DFT results

CrFe2GaO6 (Pna21) was studied in r²SCAN+U, where its largest site-resolved magnetic moment equals 3.85 μB, its magnetization equals 0.00 T and its energy of the lowest non-ferromagnetic order relative to the ferromagnetic state equals -136 meV per magnetic atom.
LiNbO3-type lead nickelate was studied in HSE06, where its largest site-resolved magnetic moment equals 1.69 μB, its magnetization equals 0.00 T and its energy of the lowest non-ferromagnetic order relative to the ferromagnetic state equals -35 meV per magnetic atom.